formula	space group	case	theory	isotropically averaged lattice contribution to the thermal conductivity at room temperature (vdW-corrected r2SCAN) [W/(m K)]	300 K lattice thermal conductivity (LTC) in the lowest-κ direction from r2SCAN Boltzmann transport calculations [W/(m K)]	lattice thermal conductivity anisotropy ratio κ_max/κ_min at room temperature (BTE, r2SCAN)	mean relative phonon linewidth at room temperature (BTE, r2SCAN) [%]	off-diagonal share of the lattice thermal conductivity at room temperature from r2SCAN Boltzmann transport [%]
ordered Hg0.2Cd0.8Te	I-4	temperature: 300	Boltzmann equation in r²SCAN+rVV10	1.39	1.26	1.17	4.02	8.01